PET-MAD-S 1.6+D3(BJ) (machine-learned potential) run on F2 Se1 Sr2 (I4/mmm, tetragonal) finished: heat of formation = -3.53 eV/atom
SevenNet-0 (machine-learned potential) run on CaVB4 (P6/mmm) finished: heat of formation = -0.54 eV/atom